Computed values

| formula | space group | system | functional | remark | a_iso(¹¹⁹Sn) [MHz] | anisotropic ¹¹⁹Sn hyperfine coupling constant b (A∥ = a + 2b) [MHz] |
|---|---|---|---|---|---|---|
| rutile SnO2 | P4_2/mnm | N_O–H_i pair, charge +1, spin 1/2, about Cs symmetry, nucleus: Sn with 5 O at 2.02 to 2.24 Å and 1 N at 2.10 Å, 2.1 Å from the atom with the most spin, mean of 2 alike | r2SCAN on HSE06 geometries | a lower, rearranged state exists; the isotropic part lacks core polarization | 432 | 10.9 |